First-principles data

* InAl2GaAs2Sb2 (space group Pm), +1.5% biaxial strain in the (010) plane: DFT (r2SCAN) lowest optical phonon at the zone centre (negative if imaginary) 46.16 cm⁻¹
* rutile-type iridium(IV) oxide, -3.6% biaxial strain parallel to (110): rev-vdW-DF2 density of states within about 0.2 eV of the Fermi level 0.449 states/eV per atom
* ZnMgSSe (space group P4̄m2), +2% biaxial strain parallel to (001): hybrid DFT (HSE06) calculated band gap 3.15 eV
* 3R-silver aluminium oxide, -1.5% biaxial strain parallel to (101̄0): DFT (PBEsol) energy relative to the unstrained cell 7.337 meV/atom, mean in-plane stress, positive in tension -6.999 GPa
* La₂SSe₂ (space group Immm): DFT (r2SCAN) energy of formation -2.32 eV/atom
* SnGe3Se2STe (space group Pm): MVS mean electron mass 0.69 m_e
* Ag₂Li₄La (space group I4/mmm), in the LaPd₄Ag₂ lattice: DFT (r2SCAN) mean distance to the nearest neighbour 2.694 Å, mean distance from the Li site to its 9 nearest neighbours 2.831 Å
* BaMgPt2In (space group I-4m2), on the lattice of BaMgPt2Al: hybrid DFT (HSE06) calculated band gap 0.00 eV
* AgNi₃Fe₂ (space group P4/mmm): DFT (PBEsol) (remark: without LO-TO splitting) top optical phonon 291 cm-1
* GaPt₂Hf (space group P6₃/mmc): mBEEF volume 16.4 Å³/atom
* LaAu2ZnGa2 (space group P-3m1): DFT (PBEsol) resistivity times mean free path, ρλ (in the basal plane) 11.63 10⁻¹⁶ Ω m², resistivity times mean free path, ρλ (along c) 17.41 10⁻¹⁶ Ω m², Poisson's ratio (Hill average) 0.370, longitudinal speed of sound in a polycrystal 3.573 km/s, transverse speed of sound in a polycrystal 1.623 km/s, elastic Debye temperature 202.5 K
* CoAl2 (space group Fm-3m), on the lattice of PtAl2: r²SCAN+rVV10 calculated band gap 0.00 eV
* Ga₂InYN₄ (space group I4̄): evGW0@r²SCAN calculated smallest direct gap 2.568 eV
* open-framework elemental silicon (Si24) (space group Cmcm), under uniaxial strain of +1.6% in the [010] direction: GFN1-xTB (tight binding) (remark: without LO-TO splitting) top optical phonon 465 cm-1; vs observed: unstrained Si (diamond, Fd-3m): highest zone-centre phonon 521 cm⁻¹ (Raman scattering)
* Al₄Zn₃La₂Mg (space group P4̄m2): hybrid DFT (HSE06) bulk modulus 68 GPa
* Al₃GaP₃Sb (space group Pmm2), in the GaAl₃P₃As lattice: DFT (PBEsol) lowest optical phonon at the zone centre (negative if imaginary) 51.66 cm⁻¹
* Fe₂NaIO₆ (space group R3): HISS calculated band gap 4.12 eV
* zirconium titanate (ZrTiO₄) (space group I4₁md): DFT (PBEsol) volume 11.5 Å³/atom
* NiSrSO₆ (space group P312): MACE-MPA-0 (machine-learned potential) (remark: without LO-TO splitting) top optical phonon 705 cm-1
* BiLuAgLiTe₄ (space group P2/m): AM05 energy of mixing from Li2LuBiTe4 and Ag2LuBiTe4 in the P2/m structure -14.28 meV/atom
* Ge₂AsPSe₂ (space group P1̄): DFT (r2SCAN) (remark: doubtful: it includes the strain energy of another functional's geometry) energy of mixing from GeAsSe and GePSe in the C2/m structure 3.949 meV/atom
* HgMgSe₂ (space group I4̄2d), under uniaxial strain of +2% in the [001] direction: DFT (LDA) (remark: without LO-TO splitting) top optical phonon 308 cm-1
* SrHfO3 (space group Cmcm), on the lattice of SrPtO3: r²SCAN+D3(BJ)-ATM (remark: without LO-TO splitting) top optical phonon 839 cm-1
* Hg2SeTe (space group P3m1): DFT (LDA) (remark: doubtful: it includes the strain energy of another functional's geometry) energy of formation -0.11 eV/atom